Calculated properties

Q: What does HSE06 ΔSCF on r2SCAN geometries give for a Zn atom (with a share of the trapped electrons; neighbours O at 1.94, 2.00 and 2.21 Å; nearest metal Zn at 2.48 Å; 2.31 Å from the defect) at interstitial H (charge -1; as a hydroxyl; nearest metals Zn at 2.3 Å, Zn at 2.4 Å, Zn at 2.6 Å, Zn at 2.7 Å and Ga at 3.0 Å) in Ga-Zn-O in the amorphous phase (Ga:Zn at. ratio 1:2) (remark: not checked against measurements; a learned potential made the glass; metals trap two of the electrons, and in HSE06 such forms are almost never as stable as charge +1; includes a lasting rearrangement of the glass; without the cell's charged background, about 0.2 eV higher per unit of positive charge)?
A: The XPS chemical shift ΔE$_b$ of the Zn 2p level relative to its mean in the defect-free film is -0.39 eV.

Q: What does HSE06 ΔSCF on r2SCAN geometries give for a Zn atom (neighbours O at 1.86, 1.89 and 1.94 Å; nearest metal Zn at 3.04 Å; 2.13 Å from the defect) at an O vacancy (charge +2; the missing O was bonded to 1 In and 3 Zn; nearest metals Zn at 2.1 Å, Zn at 2.1 Å, In at 2.5 Å, Zn at 2.8 Å and In at 3.3 Å) in In-Zn-O in the amorphous phase (In:Zn at. ratio 1:3) (remark: not checked against measurements; a learned potential made the glass; without the cell's charged background, about 0.2 eV higher per unit of positive charge)?
A: The XPS chemical shift ΔE$_b$ of the Zn 2p level relative to its mean in the defect-free film is 1.02 eV.

Task: estimate the HSE06 ΔSCF on r2SCAN geometries result for a metal with a share of the trapped electrons at an O vacancy holding one H (charge -1; with two electrons trapped on metals) in In-Zn-O in the amorphous phase (In:Zn at. ratio 1:5) (remark: not checked against measurements; a learned potential made the glass; without the cell's charged background, about 0.2 eV higher per unit of positive charge; most sites may ionize in a larger cell; some sites include a lasting rearrangement of the glass; most sites are probably less stable than at charge +1).
Answer: Zn 2p BE shift vs. the defect-free film's Zn mean (average of the 4 sites with 2 O as bonded neighbors) 0.31 eV, average Zn 2p BE shift for the 4 sites with 2 O and 1 H nearest neighbors (vs. the Zn mean in the defect-free film) 0.52 eV and Zn 2p BE shift vs. the defect-free film's Zn mean (average of the 13 sites with 3 O as bonded neighbors) -0.06 eV